Simulation summary

vdW-DF3-opt2 gives wurtzite CdTe (shear strain of +1.2% between the [11-20] and [1-100] directions) an energy relative to the unstrained cell of 0.186 meV/atom and a shear stress of 0.140 GPa. PET-MAD-S 1.6 (machine-learned potential) predicts that Ta3WS6 (R3) (+2.4% uniaxial strain along [11-20]) has an energy relative to the unstrained cell of 3.217 meV/atom and a uniaxial stress, positive in tension of 2.236 GPa. GGA-PBEsol gives Hf3IrPdIn3 (P-6) (-1% biaxial strain in the (11-20) plane) (remark: doubtful) an energy relative to the unstrained cell of 2.529 meV/atom. PET-OMat-S (machine-learned potential) gives monoclinic Cl4 Cs1 K2 Tl1 (P2/m) ((010) plane strained biaxially by +1.5%, remaining dimensions unchanged) an energy relative to the unstrained cell of 1.716 meV/atom and a mean in-plane stress, positive in tension of 0.500 GPa. GFN1-xTB (tight binding) predicts that monoclinic C4 Ti2 V1 Zr1 (C2/m) (-2.4% equibiaxial strain in (001)) has an energy relative to the unstrained cell of 18.11 meV/atom and a mean in-plane stress, positive in tension of -13.19 GPa. r²SCAN gives rhombohedral O7 S1 Sn4 (R3) (shear strain of +3% between the [0001] and [1-100] directions) an energy relative to the unstrained cell of 2.932 meV/atom and a shear stress of 2.597 GPa. MACE-MPA-0 (machine-learned potential) predicts that monoclinic Al2 Ba1 O6 Zr1 (P21/c) (+2.4% equibiaxial strain in (001)) has an energy relative to the unstrained cell of 8.022 meV/atom and a mean in-plane stress, positive in tension of 3.721 GPa. GGA-PBEsol predicts that rhombohedral Fe3 Mn1 (R-3m) (+2.4% strain applied along the [0001] axis) (remark: doubtful) has an energy relative to the unstrained cell of 6.149 meV/atom. PET-MAD-S 1.6 (machine-learned potential) predicts that trigonal Al1 B2 In1 P4 (P3m1) ((0001) plane strained biaxially by -4.5%, remaining dimensions unchanged) has an energy relative to the unstrained cell of 45.17 meV/atom and a mean in-plane stress, positive in tension of -10.17 GPa. Stillinger-Weber (force field) predicts that monoclinic Cd1 Hg4 S2 Se4 Zn1 (Cm) ((100) plane strained biaxially by +4.5%, remaining dimensions unchanged) has an energy relative to the unstrained cell of 41.72 meV/atom and a mean in-plane stress, positive in tension of 5.281 GPa. MACE-MPA-0 (machine-learned potential) predicts that ErZrCo2 (Fm-3m) (+3% biaxial strain in the (110) plane, other dimensions held) has an energy relative to the unstrained cell of 22.20 meV/atom and a mean in-plane stress, positive in tension of 6.453 GPa. vdW-DF2 gives trigonal Mg3 Pb3 S1 Se5 (P3m1) (shear strain of +1.5% between the [0001] and [1-100] directions) an energy relative to the unstrained cell of 0.481 meV/atom and a shear stress of 0.409 GPa. EAM (force field) predicts that Fe4PtNi (P6/mmm) (+2% biaxial strain in the (0001) plane) has an energy relative to the unstrained cell of 11.59 meV/atom and a mean in-plane stress, positive in tension of 7.622 GPa. MACE-MPA-0 (machine-learned potential) gives Ba2TlPCl2 (P-6m2) (-2.25% uniaxial strain along [1-100]) an energy relative to the unstrained cell of 1.156 meV/atom and a uniaxial stress, positive in tension of -0.543 GPa. PET-OMat-S (machine-learned potential) gives Rb2KAg3Sb2 (R-3m) (-2% biaxial strain in the (10-10) plane) an energy relative to the unstrained cell of 1.836 meV/atom and a mean in-plane stress, positive in tension of -0.419 GPa. WC predicts that B2 MnPd (-1.2% equibiaxial strain in (001)) (remark: not the ground state; doubtful) has an energy relative to the unstrained cell of -1.452 meV/atom.